Simulation summary

Compound	Symmetry	Case	Functional	Remark	Result
formation of [Sb(HPO4)(OH)2(H2O)]⁻ and H2O from [Sb(OH)4]⁻ and H3PO4 in aqueous media	-	ligand, in any protonation state: phosphate	PBE0-D3(BJ)/SMD//B3LYP-D4 with 12 explicit outer waters	not checked against measurements, and ωB97M-V/SMD's mean absolute error on binding constants is 1.8 log units	log10 of the equilibrium constant at 25 °C 9.1
an isolated pair of neutral Rb and W atoms	-	lowest electronic state found, classical scattering by the repulsive part of the potential, by centre-of-mass energy	scalar-relativistic PBE0	not checked against measurements	momentum-transfer cross section (at 100 eV) 5.11 Å²; momentum-transfer cross section (at 300 eV) 3.25 Å²; momentum-transfer cross section (at 1000 eV) 1.83 Å²; momentum-transfer cross section (at 3000 eV) 1.01 Å²
SiBCN glass (H atomic fraction 8%, model stoichiometry Si28B24N54C8H10)	-	reaction Si-C + H2 → Si-H + H-C of one molecule with one Si-C bond, at one 1.9 Å bond picked as typical, with the attacked Si bonded to 3 N and 1 C, and the leaving C to 2 B and 2 Si at angles of 99°, 107° and 119° to the bond	PBE0-D3(BJ) on r²SCAN+rVV10 geometries	the same calculation in r2SCAN+rVV10 missed its lab check on reaction energies; the glass is a bond-switching model; this glass's gap and easiest reactions may be those of defects	reaction energy (from the free gas and the empty glass, negative if favourable) 0.60 eV
monoclinic HfO2	-	Ru atom occupying a Hf lattice site, charge -1, spin 1/2, about C1 symmetry, nucleus: O with 3 Hf at 2.12 to 2.24 Å and 1 Ru at 2.18 Å, 2.18 Å from the atom with the most spin	DD-PBE0 on HSE06 geometries	-	isotropic ¹⁷O hyperfine coupling a -10.2 MHz; axial ¹⁷O hyperfine coupling b (A∥ = a + 2b) -3.82 MHz; quadrupole coupling eQVzz/h of ¹⁷O -2.11 MHz; net spin on the atom (in its Voronoi cell) 0.019 electrons
CoSi2(111) without adsorbates, its outer trilayer consisting of one Co plane between two Si planes	-	O atom (in CO; bonded to C) of reacted Co(CO)3(NO) (split into C2CoNO3 (on Co and Si) and CO (on Co)), coverage 0.91 per nm²	r²SCAN ΔSCF on r²SCAN+rVV10 geometries	its lab check passed, but had no case like this; other products may be lower	core-level O 1s binding energy (from the Fermi level, calibrated to one measured line) 531.96 eV
H2(ads) on Rh(211)	-	-	detailed balance with unit sticking on rev-vdW-DF2	this method missed its lab check on binding energies	log10 of the desorption rate constant in s⁻¹ (200 °C) 8.3; log10 of the desorption rate constant in s⁻¹ (300 °C) 9.3; log10 of the desorption rate constant in s⁻¹ (400 °C) 10.0
gas-phase dissociation CF3NF2⁻ (much stretched) → CF3⁻ + NF2	-	parent molecule: pentafluoromethylamine	ωB97M-V//ωB97X-D3(BJ)	not checked against measurements	dissociation energy at 0 K 2.55 eV
CH3 adsorbate layer on the Si termination of HfSi(210) (axis convention b < c < a)	-	1.07 nm² cell	rev-vdW-DF2	the surface itself rearranges; at best metastable in rev-vdW-DF2; a forced packing, past saturation	work function (12.2 per nm²) 4.07 eV; mean Bader charge per adsorbate (12.2 per nm²) -0.60 e
reaction W(CO)5(NH3)⁺(g) → W(CO)4(NH3)(g) + CO⁺(g)	-	-	ωB97M-V//ωB97X-D3(BJ)	not checked against measurements; far from the other functionals	dissociation energy at 0 K 8.77 eV
reaction in water in which HF, acting with HCl, cleaves the Ge–Si bond of a Ge(SiH3)(OH)2-SiH3 cluster used to model SiGe	-	3 further explicit waters, etchant at 1 mol/L, its parts already together, associative path	ωB97M-V/C-PCM//B3LYP-D4	this method missed its lab check; the change with temperature is unreliable; ωB97M-V's barriers for Ge and SiGe are far above those from measured etch rates	log10 of the Eyring rate per bond in s⁻¹ (80 °C, 1 mol/L of preassociated etchant) -10.5
free-standing wz-GaN(11-20) (bulk space group P6_3mc, thickness of 10 cation layers)	-	with 3 HF taken up on each face per 29 Å² cell	r²SCAN on r²SCAN+rVV10 geometries	not checked against measurements	surface energy (mean of both faces, relative to the crystal and free HF at 0 K) -1.3 J/m2; energy relative to the bulk wurtzite (P63mc) phase and free HF at 0 K -231.2 meV per cation; energy change from the bare film (per HF taken up, negative if favorable) -1.940 eV
bare Mo(110) slab	-	reaction MoO2Cl2 → MoO2Cl* + Cl* at a full inhibitor layer of hexanethiol (bound by HexSH → C6H13* + S* + ½ H2; 2.6 per nm²), less one molecule per cell,, 1.54 nm² cell, gas at 10 Pa	transition-state theory on rev-vdW-DF2//r²SCAN+rVV10	not checked against measurements; an upper limit; with estimated vibrations	log10 of the reaction probability per collision (400 °C) 0.0
gaseous WO2(NEtMe)2	-	name: bis(ethylmethylamido)dioxotungsten	binary-encounter-Bethe (BEB) theory on Hartree-Fock orbitals with an ωB97M-V threshold	not checked against measurements; Hartree-Fock's electronic state may differ from DFT's	peak total electron-impact ionization cross section 25.8 Å²; electron energy at the peak of the ionization cross section 82 eV
2H-WS2	P63/mmc	interstitial N, with the pure elements as reservoirs	rev-vdW-DF2 with HSE06 band edges	a lower state may be missing; not checked against measurements	formation energy with Fermi level in mid gap 2.25 eV; most stable charge with Fermi level in mid gap -1 e
gas-phase reaction PH2(tBu) + HF → PH(tBu)F + H2	-	-	transition-state theory on ωB97M(2)//PBE0-D3(BJ)	not checked against measurements; the barrier from the reactants' complex may be much higher	log10 of the rate per molecule in s⁻¹ under 100 Pa of the co-reactant (200 °C) -23.7; log10 of the rate per molecule in s⁻¹ under 100 Pa of the co-reactant (300 °C) -19.1; log10 of the rate per molecule in s⁻¹ under 100 Pa of the co-reactant (400 °C) -15.8
Ru(0001) (clean surface)	-	C atom (bonded to H, N and 2 C; C-N 1.44 Å, C-C 1.52 Å) of intact adsorbed SiH3(NiPr2), coverage 0.99 per nm²	PBEsol ΔSCF on r²SCAN+rVV10 geometries	its lab check passed, but had no case like this; at best metastable, as a reacted form is lower	core-level C 1s binding energy (from the Fermi level, calibrated to one measured line) 285.31 eV
Ca-doped wurtzite ZnO with Ca on 8.33% of cation sites	-	(0001) film at -2% biaxial strain, one quasi-random Zn44Ca4O48 cell, single domain	PBEsol	the same calculation in r2SCAN+rVV10 missed its lab check	piezoelectric constant d33,f of a clamped film (along its normal) 4.71 pm/V
Si nitride Si-N bond cleavage by HF + H3O⁺ (Si(NHSiH3)F2-NHSiH3 cluster, water as solvent)	-	3 further explicit waters, etchant at 1 mol/L, its parts already together, associative path	ωB97M-V/C-PCM//B3LYP-D4	this method missed its lab check	Gibbs energy of the fifth transition state relative to the separated reactants (H transfer, 25 °C) -66.8 kJ/mol; Gibbs energy of the fifth intermediate relative to the separated reactants (adduct, 25 °C) -70.1 kJ/mol; Gibbs energy of the sixth transition state relative to the separated reactants (Si-N breaks, 25 °C) -15.7 kJ/mol; Gibbs energy of the product complex relative to the separated reactants (25 °C) -87.9 kJ/mol
amorphous InGaZnO4 of low density (4.75 g/cm³)	-	O atom (bonded to 2 Ga and 1 Zn; 2.82 Å from the defect) at interstitial H (charge +1; as a hydroxyl; nearest metals Ga at 2.3 Å, Ga at 2.6 Å, In at 2.7 Å, Ga at 2.9 Å and Ga at 3.1 Å)	r²SCAN	not checked against measurements; a learned potential made the glass; includes a lasting rearrangement of the glass; without the cell's charged background, about 0.2 eV higher per unit of positive charge; with the core hole its sign may differ	initial-state O 1s binding-energy shift (relative to its element's mean in the defect-free film) 0.80 eV; initial-state O 1s binding-energy shift (relative to the same atom without the defect) 0.25 eV
GaAs	F-43m	interstitial nickel at the 30° Shockley partial with an arsenic core, Burgers vector 1/6⟨112⟩, line along ⟨110⟩, glide plane (111), core structure: glide set, with its core atoms paired along the line, one defect per 16.0 Å of line	HSE06 on r²SCAN geometries	the same calculation in r2SCAN missed its lab check in Si	binding energy to the dislocation (positive if they attract, charge 0) 0.43 eV
one Au atom on free-standing graphene with a single C vacancy	-	-	r²SCAN+rVV10	not checked against measurements	barrier to pass through the sheet from where it lands 2.57 eV
amorphous In-Ga-Zn-O (In:Ga:Zn = 10:1:1)	-	O atom (bonded to 3 In and 1 Zn; 3.60 Å from the defect) at an O vacancy (charge 0; the missing O was bonded to 3 In; nearest metals In at 1.7 Å, In at 2.1 Å, In at 2.1 Å, In at 3.1 Å and In at 3.6 Å)	HSE06 on r²SCAN geometries	such values missed their lab check; a learned potential made the glass	quadrupole coupling C_Q of ¹⁷O 4.01 MHz
a-Al2O3 slab with 7.2 surface OH per nm²	-	reaction O-H* + SiMe2(tBu)(NMe2) → O-SiMe2(tBu)* + HNMe2 (SiMe2(tBu)(NMe2) = (tert-butyl)(dimethylamino)dimethylsilane), 1.11 nm² cell	r²SCAN+rVV10	one patch of a glass that a learned potential made; the saddle may be that of another motion; the slab has a lower form	Bader charge of the reacting O atom at the transition state -1.69 e; Bader charge of the reacting H atom at the transition state 0.43 e; Bader charge of the reacting Si atom at the transition state 2.91 e; Bader charge of the reacting N atom at the transition state -1.19 e
the gas-phase reaction Hf(NEtMe)4 + H2O → Hf(NEtMe)3(OH) + HNEtMe	-	-	PBE0-D3(BJ)	not checked against measurements	reaction enthalpy at 298 K -61.1 kJ/mol; reaction entropy at 298 K and 1 bar 40 J/(mol K)